formula & system & theory & remark & result \\
\hline
isolated slab with 8 metal-atom layers built from bulk ferroelectric Pca21 ZrO2 in the (101) orientation & polar axis c, with 1 × (F⁻ added on the positive face and O replaced by F on the negative face) per 37 Å² cell & r2SCAN+rVV10 & not checked against measurements & avg. bond length (cation layer no. 7 from the +P surface) 2.145 Å; avg. bond length (cation layer no. 8 from the +P surface) 2.060 Å \\
substrate-free Hf0.5Zr0.5O2 film 8 cation layers thick, cut parallel to the (011) plane of the monoclinic P21/c crystal & Hf and Zr in alternate planes, with 1 × (O replaced by 2 F) on each face per 38 Å² cell & r2SCAN+rVV10 & not checked against measurements & average bond length d_avg in cation layer 7 counted from the side where the vacuum level is higher 2.128 Å; average bond length d_avg in cation layer 8 counted from the side where the vacuum level is higher 2.081 Å \\